Sn7Ge4Pb (P3m1) | MS2 | density of states within about 0.4 eV of the Fermi energy 0.103 states/eV per atom
tetragonal Fe-Pt-Ni compound FePt3Ni12 (P4/mmm) | PBEsol | density of states within about 0.4 eV of the Fermi energy 1.354 states/eV per atom | DOS spin polarization near EF -48.80 % | highest spin magnetic moment among all atomic sites 2.825 μB
orthorhombic Mn-Fe-Ni compound Mn2Fe2Ni3 (Imm2) | MACE-MPA-0 (machine-learned potential) | atomic volume 11 Å^3/atom
PbS2 (P63mc) | HSE06 | computed smallest direct gap 1.004 eV | hole conductivity effective mass (directional harmonic mean) 1.082 m₀